crystal; symmetry; functional; density of states within about 0.2 eV of the Fermi level [states/eV per atom]
ordered Mg₀.₅Zn₁.₅La; P4/mmm, #123; r²SCAN; 0.770